Relaxed structures from a DFT study of these cases:
- bulk polar (Pca21) ZrO2; stress-free
- bulk hcp Ru; stress-free
- a shorted capacitor of polar (Pca21) ZrO2 (111) between Ru(0001) electrodes; 6 cation planes thick, hcp Ru strained to fit the film, abrupt single-domain model

They can include metastable forms, forms that only their symmetry keeps from distorting, and reference structures, such as a clean host or a free molecule. Many lattices were held, and may come from another functional. Learned potentials proposed many of the starting structures, and made any amorphous part.

A periodic stack of film and electrode (2 H, 48 O, 42 Ru and 24 Zr atoms), relaxed in r2SCAN+rVV10 with its third lattice vector free:
116
Lattice="-3.5037 6.2559 0 -7.3049 0 0 -0.8683 0.6023 30.9714" pbc="T T T"
Zr -8.986 3.232 0.136
O -3.551 2 0.475
O -9.066 5.426 0.933
O -6.941 2.929 0.951
O -0.651 0.422 1.711
O -4.601 3.8 1.905
O -6.848 6.26 2.074
O -1.853 3.223 2.255
O -5.506 1.178 2.8
Zr -3.568 2.064 2.761
Zr -7.314 2.114 2.894
Zr -8.708 5.304 2.994
Zr -5.184 5.368 3.084
O -6.981 4.129 3.5
O -1.751 1.231 3.829
O -3.218 5.121 3.889
O -4.123 2.573 4.645
O -8.101 5.883 4.958
O -6.867 2.138 5.084
O -5.363 5.358 5.227
O -9.016 3.318 5.709
Zr -7.047 4.17 5.759
Zr -1.411 1.179 5.933
Zr -3.517 4.247 5.854
Zr -5.183 1.254 6.039
O -10.488 6.26 6.46
O -5.234 3.359 6.79
O -3.216 1.019 6.854
O -7.623 4.687 7.637
O -8.1 1.77 7.905
O -3.056 4.26 8.031
O -5.361 1.231 8.182
O -5.212 5.451 8.636
Zr -10.554 6.297 8.706
Zr -7.021 6.373 8.825
Zr -4.903 3.314 8.893
Zr -8.683 3.385 9.006
O -3.177 2.132 9.431
O -6.709 3.154 9.823
O -8.753 5.49 9.764
O -7.653 0.576 10.582
O -4.252 3.951 10.817
O -6.553 6.354 10.985
O -8.85 3.369 11.162
O -5.203 1.327 11.559
Zr -7.027 2.218 11.747
Zr -3.253 2.169 11.655
Zr -8.401 5.434 11.869
Zr -4.853 5.498 11.99
O -6.614 4.241 12.414
O -1.489 1.358 12.728
O -10.204 5.414 12.82
O -3.943 2.869 13.419
O -7.64 6.139 13.728
O -6.59 2.164 13.883
O -5.015 5.535 14.219
O -8.668 3.612 14.356
Zr -6.729 4.253 14.555
Zr -1.051 1.311 14.784
Zr -3.229 4.312 14.786
Zr -4.864 1.372 14.872
O -2.913 1.747 15.539
O -10.037 6.415 15.481
O -5.061 3.415 15.6
H -7.462 2.657 16.086
H -7.467 5.472 16.052
Ru -5.88 0.498 17.584
Ru -3.05 1.51 17.604
Ru -5.15 3.329 17.649
Ru -7.803 2.413 17.689
Ru -9.853 4.172 17.703
Ru -7.244 5.084 17.663
Ru -4.573 5.959 17.681
Ru -4.692 1.755 19.625
Ru -7.325 0.865 19.689
Ru -2.082 2.67 19.704
Ru -6.718 3.568 19.693
Ru -4.095 4.45 19.701
Ru -8.789 5.344 19.699
Ru -6.141 6.248 19.67
Ru -5.756 0.595 21.782
Ru -3.146 1.473 21.775
Ru -7.803 2.376 21.772
Ru -5.172 3.256 21.776
Ru -9.853 4.166 21.794
Ru -7.212 5.062 21.778
Ru -4.6 5.951 21.78
Ru -7.328 0.863 23.91
Ru -4.676 1.762 23.906
Ru -2.078 2.66 23.914
Ru -6.738 3.549 23.896
Ru -4.106 4.457 23.921
Ru -8.789 5.326 23.919
Ru -6.14 6.24 23.928
Ru -5.743 0.59 25.986
Ru -3.139 1.467 26.049
Ru -7.815 2.374 25.982
Ru -5.174 3.265 25.986
Ru -9.877 4.14 26.04
Ru -7.197 5.041 26.013
Ru -4.595 5.949 26.073
Ru -7.217 0.967 28.02
Ru -4.688 1.74 28.013
Ru -2.051 2.599 28.047
Ru -6.71 3.553 27.978
Ru -8.756 5.31 27.983
Ru -4.159 4.44 28.096
Ru -6.227 6.198 28.131
O -8.736 5.092 29.948
O -6.516 1.656 30.107
O -1.943 2.224 30.081
O -4.184 4.8 30.196
O -6.372 5.959 30.495
Zr -4.409 6.813 30.831
Zr -6.083 3.79 30.851
Zr -8.242 6.835 30.915

A periodic stack of film and electrode (2 H, 48 O, 42 Ru and 24 Zr atoms), relaxed in r2SCAN+rVV10 with its third lattice vector free:
116
Lattice="-3.5037 6.2559 0 -7.3049 0 0 1.6043 1.3423 31.0034" pbc="T T T"
Zr -8.97 3.264 0.087
O -3.494 2.018 0.519
O -6.957 3.031 0.915
O -9.094 5.395 0.932
O -0.65 0.454 1.667
O -4.594 3.809 1.904
O -6.855 6.261 2.079
O -1.839 3.232 2.241
O -5.5 1.201 2.752
Zr -3.536 2.069 2.759
Zr -7.303 2.137 2.863
Zr -8.704 5.307 2.976
Zr -5.176 5.387 3.067
O -6.967 4.14 3.49
O -1.732 1.241 3.809
O -3.214 5.139 3.872
O -4.114 2.583 4.636
O -8.098 5.897 4.942
O -6.859 2.149 5.062
O -5.356 5.374 5.209
O -1.703 3.331 5.693
Zr -7.037 4.182 5.739
Zr -3.51 4.261 5.841
Zr -1.4 1.192 5.919
Zr -5.176 1.266 6.022
O -3.178 6.273 6.446
O -3.208 1.027 6.838
O -5.229 3.374 6.773
O -7.614 4.695 7.622
O -0.791 1.781 7.89
O -3.05 4.275 8.018
O -5.357 1.243 8.165
O -5.208 5.466 8.624
Zr -3.245 6.312 8.701
Zr -7.017 6.386 8.803
Zr -4.905 3.33 8.877
Zr -1.371 3.399 8.987
O -3.178 2.144 9.41
O -8.744 5.505 9.748
O -6.705 3.153 9.812
O -0.339 0.585 10.575
O -4.261 3.959 10.8
O -6.554 6.37 10.975
O -1.543 3.386 11.14
O -5.207 1.324 11.6
Zr -3.242 2.184 11.625
Zr -7.028 2.243 11.753
Zr -8.387 5.441 11.854
Zr -4.862 5.507 11.982
O -6.631 4.258 12.407
O -1.485 1.377 12.707
O -2.893 5.386 12.8
O -3.935 2.874 13.378
O -7.675 6.088 13.781
O -6.619 2.217 13.913
O -5.028 5.556 14.189
O -1.358 3.571 14.437
Zr -6.755 4.309 14.631
Zr -3.234 4.321 14.728
Zr -1.059 1.331 14.793
Zr -4.901 1.389 14.823
O -2.761 6.398 15.408
O -2.959 1.716 15.479
O -5.032 3.431 15.542
Ru -3.108 1.402 17.505
Ru -7.313 4.961 17.536
Ru -9.435 6.673 17.454
Ru -0.569 2.342 17.557
Ru -5.241 3.25 17.554
Ru -2.55 4.088 17.607
Ru -4.653 5.866 17.578
Ru -4.759 1.672 19.523
Ru -2.112 2.565 19.603
Ru -6.81 3.492 19.602
Ru -4.155 4.363 19.6
Ru -1.525 5.271 19.599
Ru -6.217 6.148 19.574
Ru -3.578 7.059 19.575
Ru -3.21 1.39 21.667
Ru -0.556 2.286 21.68
Ru -5.235 3.166 21.669
Ru -2.603 4.072 21.689
Ru -7.275 4.974 21.685
Ru -4.651 5.867 21.672
Ru -9.32 6.771 21.663
Ru -4.766 1.668 23.816
Ru -2.111 2.565 23.811
Ru -6.807 3.466 23.811
Ru -4.174 4.357 23.806
Ru -1.531 5.273 23.81
Ru -6.218 6.138 23.805
Ru -3.561 7.044 23.815
Ru -3.213 1.375 25.883
Ru -0.55 2.265 25.926
Ru -5.257 3.165 25.903
Ru -2.589 4.081 25.868
Ru -7.304 4.94 25.942
Ru -4.646 5.871 25.893
Ru -2.02 6.757 25.983
Ru -4.2 4.375 27.835
Ru -2.111 2.566 27.859
Ru -6.231 6.121 27.89
Ru -4.659 1.773 27.967
Ru -6.788 3.396 27.958
Ru -1.59 5.252 27.989
Ru -3.642 7.026 27.985
H -4.78 4.586 29.333
H -1.657 2.584 29.419
O -6.402 5.991 29.866
O 0.578 3.016 30.028
O -1.729 5.522 30.135
O -4.06 2.398 30.221
O -3.915 6.703 30.517
Zr -1.947 7.558 30.819
Zr -3.563 4.516 30.929
Zr -5.782 7.589 30.959
